Task: estimate the transition-state theory on optB88-vdW//r2SCAN+rVV10 result for tetrakis(dimethylamido)hafnium adsorbed on a full inhibitor layer of acetylacetone (enol) (bound by Hacac + OH* → C5H7O2* + H2O; 3.3 per nm²), less one molecule per cell, on amorphous HfO2 with 6.7 OH per nm² (1.19 nm² cell) (remark: not checked against measurements; one patch of a glass that a learned potential made; with estimated vibrations).
Answer: k_B T² d ln k_des/dT for molecular desorption at 250 °C 0.88 eV, log10 of the first-order rate constant for molecular desorption in s⁻¹ at 150 °C 8.6, log10 of the first-order rate constant for molecular desorption in s⁻¹ at 250 °C 10.6 and log10 of the first-order rate constant for molecular desorption in s⁻¹ at 350 °C 12.0

Q: What does transition-state theory on r2SCAN+rVV10 give for MoO2Cl2 adsorbed on a full inhibitor layer of methanesulfonic acid (bound by MeSO3H + OH* → CH3SO3* + H2O; 3.6 per nm²), less one molecule per cell, on amorphous Al2O3 surface with an OH density of 7.2 nm⁻² (surface cell area 1.11 nm²) (remark: not checked against measurements; one patch of a glass that a learned potential made; the slab has a lower form; with estimated vibrations)?
A: The k_B T² d ln k_des/dT for molecular desorption at 400 °C is 1.28 eV, the log10 of the desorption prefactor of the molecularly adsorbed species in s⁻¹ at 400 °C is 17.6, the log10 of the first-order rate constant for molecular desorption in s⁻¹ at 250 °C is 5.3, the log10 of the first-order rate constant for molecular desorption in s⁻¹ at 400 °C is 8.0 and the log10 of the first-order rate constant for molecular desorption in s⁻¹ at 550 °C is 9.7.

Task: estimate the transition-state theory on r2SCAN+rVV10 result for 2,2,6,6-tetramethyl-3,5-heptanedione (enol) adsorbed on amorphous SiO2 surface with an OH density of 4.1 nm⁻² (surface cell area 1.45 nm²) (remark: not checked against measurements; one patch of a glass that a learned potential made; the slab has a lower form).
Answer: k_B T² d ln k_des/dT for molecular desorption at 250 °C 1.14 eV, log10 of the desorption prefactor of the molecularly adsorbed species in s⁻¹ at 250 °C 18.5, log10 of the first-order rate constant for molecular desorption in s⁻¹ at 150 °C 4.9, log10 of the first-order rate constant for molecular desorption in s⁻¹ at 250 °C 7.5, log10 of the first-order rate constant for molecular desorption in s⁻¹ at 350 °C 9.3 and log10 of the first-order rate constant for molecular desorption in s⁻¹ at 450 °C 10.5

Task: estimate the transition-state theory on ωB97M-V//r2SCAN+rVV10 result for Mo(C6H6)2 adsorbed on hydroxylated monoclinic ZrO2(-111), with 4.5 bridging OH per nm² (1.33 nm² cell) (remark: not checked against measurements; a structure isn't fully relaxed).
Answer: k_B T² d ln k_des/dT for molecular desorption at 250 °C 0.88 eV, log10 of the first-order rate constant for molecular desorption in s⁻¹ at 150 °C 5.9, log10 of the first-order rate constant for molecular desorption in s⁻¹ at 250 °C 7.9, log10 of the first-order rate constant for molecular desorption in s⁻¹ at 350 °C 9.3 and log10 of the first-order rate constant for molecular desorption in s⁻¹ at 450 °C 10.2

Q: What does transition-state theory on optB88-vdW//r2SCAN+rVV10 give for bis(cyclopentadienyl)ruthenium adsorbed on a full inhibitor layer of acetylacetone (enol) (bound by Hacac → C5H7O2* + ½ H2; 2.5 per nm²) on bare Ru(0001) (1.57 nm² cell) (remark: not checked against measurements; with estimated vibrations)?
A: The k_B T² d ln k_des/dT for molecular desorption at 250 °C is 0.83 eV, the log10 of the first-order rate constant for molecular desorption in s⁻¹ at 150 °C is 6.4, the log10 of the first-order rate constant for molecular desorption in s⁻¹ at 250 °C is 8.3 and the log10 of the first-order rate constant for molecular desorption in s⁻¹ at 350 °C is 9.6.

Task: estimate the transition-state theory on HSE06-D3(BJ)//r2SCAN+rVV10 result for bis(ethylcyclopentadienyl)ruthenium adsorbed on a full inhibitor layer of 3-hexyne (bound by hexyne + H* → C6H11*; 2.7 per nm²) on amorphous TiO2 with 4.1 OH per nm² (1.46 nm² cell) (remark: not checked against measurements; one patch of a glass that a learned potential made; with estimated vibrations).
Answer: k_B T² d ln k_des/dT for molecular desorption at 250 °C 0.59 eV, log10 of the first-order rate constant for molecular desorption in s⁻¹ at 150 °C 11.2 and log10 of the first-order rate constant for molecular desorption in s⁻¹ at 250 °C 12.6

Task: estimate the transition-state theory on r2SCAN+rVV10 result for Mo(CO)6 adsorbed on TiN(111), with a full layer of O in the places of the next N, and H on one O in three (0.93 nm² cell) (remark: not checked against measurements).
Answer: k_B T² d ln k_des/dT for molecular desorption at 250 °C 0.41 eV, log10 of the desorption prefactor of the molecularly adsorbed species in s⁻¹ at 250 °C 16.8, log10 of the first-order rate constant for molecular desorption in s⁻¹ at 150 °C 11.9 and log10 of the first-order rate constant for molecular desorption in s⁻¹ at 250 °C 12.9

Q: What does transition-state theory on rev-vdW-DF2//r2SCAN+rVV10 give for HfCl4 adsorbed on a full inhibitor layer of 1-hexene (bound by BuCHCH2 → C6H11* + ½ H2; 3.4 per nm²), less one molecule per cell, on clean tungsten (110) surface (surface cell area 1.48 nm²) (remark: not checked against measurements; it binds more strongly between the inhibitors; rates may be too high at low temperature; with estimated vibrations)?
A: The k_B T² d ln k_des/dT for molecular desorption at 250 °C is 0.45 eV, the log10 of the first-order rate constant for molecular desorption in s⁻¹ at 150 °C is 11.1, the log10 of the first-order rate constant for molecular desorption in s⁻¹ at 250 °C is 12.2 and the log10 of the first-order rate constant for molecular desorption in s⁻¹ at 350 °C is 12.8.

Q: What does transition-state theory on r2SCAN+rVV10 give for pyrrole adsorbed on amorphous Si3N4 with surface densities of 4.3 NH2 and 4.3 NH per nm² (surface cell area 1.16 nm²) (remark: not checked against measurements; one patch of a glass that a learned potential made; the slab has a lower form)?
A: The k_B T² d ln k_des/dT for molecular desorption at 250 °C is 0.69 eV, the log10 of the desorption prefactor of the molecularly adsorbed species in s⁻¹ at 250 °C is 16.2, the log10 of the first-order rate constant for molecular desorption in s⁻¹ at 150 °C is 8.0, the log10 of the first-order rate constant for molecular desorption in s⁻¹ at 250 °C is 9.6, the log10 of the first-order rate constant for molecular desorption in s⁻¹ at 350 °C is 10.6 and the log10 of the first-order rate constant for molecular desorption in s⁻¹ at 450 °C is 11.3.

Q: What does transition-state theory on optB88-vdW//r2SCAN+rVV10 give for bis(ethylcyclopentadienyl)ruthenium adsorbed on clean copper (111) surface (surface cell area 0.88 nm²) (remark: not checked against measurements)?
A: The k_B T² d ln k_des/dT for molecular desorption at 250 °C is 1.11 eV, the log10 of the first-order rate constant for molecular desorption in s⁻¹ at 150 °C is 3.6, the log10 of the first-order rate constant for molecular desorption in s⁻¹ at 250 °C is 6.1, the log10 of the first-order rate constant for molecular desorption in s⁻¹ at 350 °C is 7.8 and the log10 of the first-order rate constant for molecular desorption in s⁻¹ at 450 °C is 9.0.

Q: What does transition-state theory on optB88-vdW//r2SCAN+rVV10 give for MoCl5 adsorbed on a full inhibitor layer of pivalic acid (bound by tBuCOOH → C5H9O* + O* + ½ H2; 2.6 per nm²) on clean molybdenum (110) surface (surface cell area 1.54 nm²) (remark: not checked against measurements; it binds more strongly between the inhibitors; the adsorbed precursor is ionized, so this holds only at about one per cell; with estimated vibrations)?
A: The k_B T² d ln k_des/dT for molecular desorption at 400 °C is 0.85 eV, the log10 of the first-order rate constant for molecular desorption in s⁻¹ at 250 °C is 8.6, the log10 of the first-order rate constant for molecular desorption in s⁻¹ at 400 °C is 10.5 and the log10 of the first-order rate constant for molecular desorption in s⁻¹ at 550 °C is 11.6.

Task: estimate the transition-state theory on HSE06-D3(BJ)//r2SCAN+rVV10 result for MoO2Cl2 adsorbed on a full inhibitor layer of (dimethylamino)trimethylsilane (bound by SiMe3(NMe2) + H* → SiC3H9* + C2H7N; 2.7 per nm²), less one molecule per cell, on a-WO3 surface (4.1 OH nm⁻²) representing the native oxide of tungsten (surface cell area 1.46 nm²) (remark: not checked against measurements; one patch of a glass that a learned potential made; with estimated vibrations).
Answer: k_B T² d ln k_des/dT for molecular desorption at 400 °C 0.87 eV, log10 of the first-order rate constant for molecular desorption in s⁻¹ at 250 °C 9.6, log10 of the first-order rate constant for molecular desorption in s⁻¹ at 400 °C 11.5 and log10 of the first-order rate constant for molecular desorption in s⁻¹ at 550 °C 12.7